Calculated properties

Crystal  Space group  Case  Functional  Remark  Result
2H-MoSe$_2$  P6$_3$/mmc  Ta at an interstitial site (Ta$_{\mathrm{i}}$), chemical potentials referenced to the elemental phases  HSE06 hybrid DFT  a lower state may be missing; a hybrid suits this metal reservoir poorly; not checked against measurements  energy of defect formation with the Fermi level at the gap centre 4.16 eV; most stable charge state with the Fermi level at midgap 2 e; formation energy (charge +3, Fermi level at VBM) 2.58 eV; formation energy (charge +2, Fermi level at VBM) 2.74 eV; formation energy (charge -1, Fermi level at VBM) 5.52 eV
hydroxylated α-cristobalite SiO$_2$(101) with 4.9 single silanols per nm²  -  reaction O-Si(nPr)(OMe)2* + H2O → O-Si(OH)(OMe)2* + C3H8 (co-reactant's ligand exchange; following O-H* + Si(nPr)(OMe)3 → O-Si(nPr)(OMe)2* + MeOH; the grafted Si is bonded to one O of the surface), cell cross-section 1.63 nm² parallel to the surface  r²SCAN+rVV10  -  d(H–C) at the TS (bond formed) 1.33 Å; d(Si–O) at the TS (bond formed) 1.89 Å; transition-state interatomic distance of the O–H bond broken in the reaction 1.28 Å; transition-state interatomic distance of the Si–C bond broken in the reaction 2.16 Å; ν$_i$(TS), lower bound 1085 cm⁻¹
ZrSi$_2$  Cmcm  Si interstitial (Si$_{\mathrm{i}}$)  r2SCAN meta-GGA  not checked against measurements  saddle-point volume minus initial-state volume for a jump along b 2.5 Å^3; Vineyard attempt frequency along b 17 THz; unstable-mode frequency (magnitude) at the saddle point for diffusion along the b axis 2.7 THz
SiMe3(NMe2) adsorbed on hydroxylated monoclinic HfO2(-111), with 2.3 terminal OH, 2.3 bridging OH and 2.3 H2O per nm²  -  0.76 intact molecules per nm²  RPA@PBEsol//r²SCAN+rVV10  not checked against measurements  E$_{ads}$ (negative for stable adsorption) -0.52 eV
interstitial zinc impurity in amorphous hydrogenated silicon-rich nitride (SiN:H, 13% H)  -  q = 0, mean over supercells  r2SCAN meta-GGA  not checked against measurements; the glass is a bond-switching model  activation barrier for moving 10 Å from the ground-state site 2.34 eV
beta-Si$_3$N$_4$  -  Y-on-Si substitution (Y$_{\mathrm{Si}}$), total magnetic moment 1 μB for q = 0 and 0 μB for q = -1  HISS + one-dimensional multiphonon theory with HSE06 coupling  from an extrapolated curve; near or past the s-wave limit, so it only shows fast capture; such values missed their lab check badly, and real capture can be far faster  direct multiphonon-emission cross section for valence-band hole capture at 300 K, q = -1 8e-14 cm²
reaction Rh(cod)(Cp)* → Rh(cod)* + (Cp)* on Rh(111) precovered with 5.1 O per nm²  -  1.57 nm² cell, cod: 1,5-cyclooctadiene  rev-vdW-DF2  this method missed its lab check on clean surfaces' barriers; the saddle is mainly another motion than the bond's breaking  activation energy from the adsorbed reactant 0.51 eV
a-InGaZnO (In:Ga:Zn = 3:1:2)  -  O atom (bonded to 2 In, 1 Ga and 1 Zn at 1.90 to 2.22 Å), quenched, defect-free, sample ID 1  LAK on r²SCAN geometries  such values missed their lab check; a learned potential made the glass  ¹⁷O quadrupolar coupling constant C_Q 1.79 MHz
hexagonal La$_2$O$_3$  -  H–H complex (H$_{\mathrm{i}}$–H$_{\mathrm{i}}$), charge +2, at a 4-fold site of O, C1 but nearly Cs symmetry, atom: one of the defect's two H, with 1 O and 3 La as neighbours  r2SCAN meta-GGA  -  on-site force constant along the stiffest axis (all other atoms fixed) 33.8 eV/Å²; on-site force constant along the intermediate principal axis (all other atoms fixed) 5.24 eV/Å²; on-site force constant along the softest direction (all other atoms fixed) 3.53 eV/Å²; harmonic zero-point energy difference (H minus D) 92 meV
gas-phase ion-pair formation e⁻ + EtCpH → C7H9⁺ (SMILES C[CH]C1=CC=CC1) + H⁻ + e⁻  -  parent molecule: 1-ethylcyclopentadiene  r²SCAN-D4//ωB97X-D3(BJ)  not checked against measurements  thermochemical threshold E$_{th}$(0 K) 8.96 eV
Mo  Im-3m  manganese on the molybdenum site at a pure edge dislocation with Burgers vector along ⟨100⟩, b = ⟨100⟩, ξ ∥ ⟨011⟩, (011) glide plane, defect repeated periodically every 8.9 Å along the line  r²SCAN on PBEsol geometries  this method missed its lab check in other metals  dislocation binding energy E$_b$ (E$_b$ > 0 means attraction) 0.97 eV
gas-phase reaction SiH(NMe2)3 → SiH2(NMe2)2 + MeN=CH2  -  -  transition-state theory on ωB97M(2)//PBE0-D3(BJ)  not checked against measurements  decadic logarithm of k∞ in s⁻¹ at a temperature of 200 °C -21.8; decadic logarithm of k∞ in s⁻¹ at a temperature of 300 °C -15.7; decadic logarithm of k∞ in s⁻¹ at a temperature of 400 °C -11.4
ferroelectric orthorhombic ZrO$_2$  -  Ru-on-Zr substitution (Ru$_{\mathrm{Zr}}$)  DD-RSH-CAM  -  FWHM at 300 K of the luminescence from electron capture by a centre of charge 0 0.70 eV
O vacancy in a stack of monoclinic HfO$_2$(010) sandwiched between W(110) electrodes  -  1.3 angstrom from the electrode's outer atomic plane at interface no. 2, bonding partners 1 Hf and 3 W, 9.4×10¹³ per square centimetre  HSE06 hybrid DFT  one site in one model; includes a wider rearrangement of the stack; not checked against measurements  defect formation energy, E$_F$ set by the metal electrode, μ from the total energy of the O$_2$ molecule 4.45 eV; reaction energy for O scavenging from this site by the electrode, interstitial incorporation in its interior (negative = exothermic) 5.10 eV; interface segregation energy of O from this site, nearer interface (negative if favourable) 0.36 eV
MoO(NH$_2$)(OH)(a) + H(a) → MoO(NH$_2$)(a) + H$_2$O(a) step on a β-Mo$_2$N(001) slab with both Mo and N in the terminating layer  -  -  rev-vdW-DF2  this method puts whole depositions too far uphill  ΔE of reaction with adsorbates at infinite separation 0.72 eV
non-crystalline TiO$_2$ with 4.1 surface OH groups per square nanometer  -  reaction O-H* + Ru(acac)3 → O-Ru(acac)2* + Hacac (Ru(acac)3 = tris(acetylacetonato)ruthenium), cell footprint 1.46 nm²  r²SCAN+rVV10  one patch of a glass that a learned potential made; the saddle covers only part of the step  zero-point energy of the transition state less that of the separated reactants 0.02 eV
the aqueous equilibrium [MoO4]²⁻ + H2O2 ⇌ [MoO3(O2)]²⁻ + H2O  -  ligand, in any protonation state: peroxide  ωB97M-V/SMD//B3LYP-D4 with 12 explicit outer waters plus a DLPNO-CCSD(T) correction found without them  not checked against measurements, and ωB97M-V/SMD's mean absolute error on binding constants is 1.8 log units  base-10 logarithm of the equilibrium constant at 25 °C 1.9
clean Co(0001) surface  -  C atom (in C4H9S; bonded to 2 H, C and S) of reacted BuSH (split into C4H9S (on Co) and H (on Co)), coverage 1.19 × 10¹⁴ cm⁻²  r²SCAN on r²SCAN+rVV10 geometries  other products may be lower  ground-state Bader charge of C -0.06 e; QTAIM charge of C in the presence of the core hole, including the hole's charge -1.04 e; increase in the adsorbate's Bader electron population with the core hole (an overestimate of the charge transfer) 0.67
2H-WSe$_2$  -  La-on-W substitution (La$_{\mathrm{W}}$)  r²SCAN+rVV10  -  Bader charge of the La atom in charge state 0 1.50 e; Bader charge of the La atom in charge state -1 1.48 e; Bader charge of the La atom in charge state -2 1.44 e; Bader charge of the La atom in charge state -3 1.41 e
Cu at an Ta site in a-Ta$_{50}$C$_{25}$N$_{25}$  -  mean value over the sites sampled  RPBE on r²SCAN geometries  not checked against measurements; a learned potential made the glass  energy of substitution with Cu and Ta chemical potentials taken from the bulk elements 1.83 eV
amorphous MoO$_3$ surface bearing 4.1 OH groups per square nanometer, a model of the native oxide on Mo metal  -  reaction O-H* + Ru(tmm)(CO)3 → O-Ru(CO)3(tmm·H)* (Ru(tmm)(CO)3 = tricarbonyl(trimethylenemethane)ruthenium), cell footprint 1.46 nm²  r²SCAN+rVV10  not checked against measurements; one patch of a glass that a learned potential made  reaction energy with the products still adsorbed, referenced to the separated reactants -1.36 eV
gas-phase dissociation Ta(NtBu)F⁻ → TaF + NtBu⁻  -  -  ωB97M-V//ωB97X-D3(BJ)  not checked against measurements  reaction energy for dissociation at 0 K 6.82 eV
elementary step Hf(NH)Cl* → Hf(NH)* + Cl* at the Hf/N-terminated (100) surface of HfN  -  -  RPBE//rev-vdW-DF2  this method puts whole depositions too far uphill; the program warned about an electronic state  ΔE of reaction with adsorbates at infinite separation 0.72 eV
In-Ga-O in the amorphous phase (In:Ga at. ratio 1:1)  -  O atom (bonded to 1 In and 2 Ga; to 2 In and 2 Ga without the defect; 1.91 Å from the defect) at an O vacancy (charge +2; the missing O was bonded to 1 In and 2 Ga; nearest metals Ga at 2.3 Å, Ga at 2.3 Å, Ga at 2.6 Å, Ga at 2.8 Å and In at 3.1 Å)  LAK on r²SCAN geometries  such values missed their lab check; a learned potential made the glass  ¹⁷O quadrupolar coupling constant C_Q 4.56 MHz
reactant complex of the gas-phase insertion Pt(CH3)3Cp + SiH2 → Pt(SiH2CH3)(CH3)2Cp  -  spin singlet  ωB97M-V//ωB97X-D3(BJ)  not checked against measurements  298 K enthalpy referenced to the isolated reactants -21.4 kJ mol⁻¹
substitutional defect Re_W in an unsupported WSi$_2$N$_4$ sheet one monolayer thick  -  -  rev-vdW-DF2  -  stable charge state at midgap Fermi level 1 e
lanthanum- and titanium-doped Pca2_1 HfO$_2$ with the two dopants on 12.5% and 6.25% of the cation sites respectively and 3.12% of the O sites vacant for charge compensation  -  0 GPa, Hf$_{26}$La$_4$Ti$_2$O$_{62}$ quasirandom supercell, single configuration, single domain, 1-axis on the long axis, 3-axis on the polarization vector as defined from cubic fluorite  GGA-PBEsol  not checked against measurements; the polar phase is strongly distorted; functionals disagree widely  e33 piezoelectric coefficient -1.08 C/m2
bare Ru(0001) vs. amorphous Si$_3$N$_4$, NH$_2$ and NH densities 4.3 and 4.3 nm⁻²  -  initial uptake of tetrakis(dimethylamido)titanium after the inhibitor acetic acid (100 Pa; a layer with a one-molecule gap in each cell wherever it stays), gas-phase precursor at a pressure of 10 Pa  transition-state theory on rev-vdW-DF2//r²SCAN+rVV10 (no better than guessing on published processes)  this method missed its lab check on sticking probabilities; first steps on ideal surfaces, not a film's selectivity; one patch of a glass that a learned potential made; the slab has a lower form; this approach missed its lab check on selectivity; uptake on Ru(0001) is rough; uptake on Si3N4 is rough  base-10 logarithm of the uptake rate on Ru(0001) relative to Si$_3$N$_4$ at 150 °C -9.8; base-10 logarithm of the uptake rate on Ru(0001) relative to Si$_3$N$_4$ at 250 °C -8.4; base-10 logarithm of the uptake rate on Ru(0001) relative to Si$_3$N$_4$ at 350 °C -7.5
MoF$_6$(OH)⁻ (aq)  -  capped octahedral, singlet  ωB97M-V/SMD//B3LYP-D4 with no outer waters  -  HOMO level -12.186 eV; orbital energy of the possibly diffuse LUMO -1.833 eV; continuum solvation free energy ΔG$_{solv}$ -224.8 kJ mol⁻¹; total dipole moment (COM origin) 3.57 D
Ca_Al at the 180° domain wall parallel to (21-30) in hexagonal wurtzite AlN  -  IDB* inversion domain boundary, kinks every 2½ unit cells, wall step by motion of these kinks, defect charge -1, 1 defect per 82 Å² of wall  LDA on r²SCAN+rVV10 geometries  not checked against measurements; uncorrected for its images' field, which can attract the wall  energy of attraction between the defect and the domain wall (negative if they repel) 0.152 eV; absolute energy difference between the two domains 0.000 eV
the gas-phase dissociative ionization e⁻ + TaMe3 → TaMe2⁺ + CH3 + 2 e⁻  -  -  PBE0-D3(BJ)//ωB97X-D3(BJ)  not checked against measurements; a ground state's spin is unsure  thermochemical threshold E$_{th}$(0 K) 9.57 eV
product complex of the gas-phase reaction Si(OCH3)3(CH2CH2CH3) + Si(NH2)4 → Si(NH2)3(NHSi(OCH3)2(CH2CH2CH3)) + CH3OH  -  singlet; second reactant: a molecular model of an amino group; surface modeled: silicon nitride  ωB97X-D3(BJ)  -  Si–O distance (bond broken in the reaction) 5.56 Å; Si-O Mayer bond order (bond broken by the reaction) 0.00; H–N distance (bond broken in the reaction) 3.38 Å; H-N Mayer bond order (bond broken by the reaction) 0.00; distance between the Si and N atoms that become bonded in the reaction 1.71 Å; Mayer bond order of the Si–N bond formed in the reaction 1.17